Computed values

tetragonal Ca2MgZn4Al3 (No. 115) by PBEsol -> density of states within about 0.4 eV of the Fermi level 0.424 states/eV per atom
monoclinic SnGe8C (No. 8), neutral Ge self-interstitial, 30-atom cell by r2SCAN -> density of states within about 0.4 eV of the Fermi level 0.179 states/eV per atom
rhombohedral Zr2Nb3Fe (No. 166) by optB86b-vdW -> density of states within about 0.4 eV of the Fermi level 0.946 states/eV per atom
rhombohedral ordered In0.5Ga0.5Sb (No. 160), neutral antisite Ga on the In sublattice (site 2 of 2), 32-atom cell by HSE06 -> density of states within about 0.4 eV of the Fermi level 0.034 states/eV per atom
tetragonal V2Te (No. 129), S incorporated on the Te sublattice, 1 in 8 by HSE12 -> density of states within about 0.4 eV of the Fermi level 0.452 states/eV per atom
cubic Fe3Ga (No. 223) by r2SCAN+rVV10 -> density of states within about 0.4 eV of the Fermi level 0.563 states/eV per atom, spin polarisation near the Fermi level -31.78 %, largest spin moment on one atom 2.719 μB; vs measured: Fe3Ga (Fm-3m): ordered moment 2.18 μB (for Fe, 298 K, site D)
TiW6 (R-3m), Sc substituting for Ti, 1 in 4 by optPBE-vdW -> density of states within about 0.4 eV of the Fermi level 0.510 states/eV per atom
monoclinic Y4SbBi3 (No. 13), Se incorporated on the Bi sublattice (site 3 of 3), 1 in 12 by HSE06 (remark: doubtful) -> density of states within about 0.4 eV of the Fermi level 0.145 states/eV per atom
2H-NbS2 by optB86b-vdW -> density of states within about 0.4 eV of the Fermi level 0.717 states/eV per atom
rhombohedral SnSb3 (No. 166), Si incorporated on the Sb sublattice, 1 in 24 by BEEF-vdW -> density of states within about 0.4 eV of the Fermi level 0.359 states/eV per atom
hexagonal ordered Mg0.625Zn0.375 (No. 193), neutral He in an interstitial position, 32-atom cell by HSE06 -> density of states within about 0.4 eV of the Fermi level 0.285 states/eV per atom
HfTaNb2S8, Se substituting for S (next to 2 Nb and 1 Ta) in a sheet, 1 in 24 by rMS-RPBEl -> density of states within about 0.4 eV of the Fermi level 0.366 states/eV per atom
cubic ZrRuSb (No. 216) by HSEsol -> density of states within about 0.4 eV of the Fermi level 0.944 states/eV per atom
Pt3Ni2CuAl6 (Cmmm) by optB86b-vdW -> density of states within about 0.4 eV of the Fermi level 0.352 states/eV per atom
trigonal TiMo3S2Se6 (No. 156), Cr incorporated on the Mo sublattice (site 2 of 3), 1 in 12 by HSE06 -> density of states within about 0.4 eV of the Fermi level 0.065 states/eV per atom
monoclinic ScHf2Co4Si4 (No. 12), Nb incorporated on the Hf sublattice, 1 in 6 by r2SCAN+SOC -> density of states within about 0.4 eV of the Fermi level 0.588 states/eV per atom